DFT results

- hexagonal Al3C3Er (space group P6_3/mmc), neutral Al vacancy (3-fold site), 42-atom cell, from the pure elements: r2SCAN formation energy 5.93 eV